Calculated properties

With r²SCAN, we obtain for LiZrPd (P4/nmm) a states at the Fermi level of 0.38 per eV per atom.
With r2SCAN+rVV10, we obtain for Ta3Te2 (I4/mmm) a states at the Fermi level of 0.45 per eV per atom.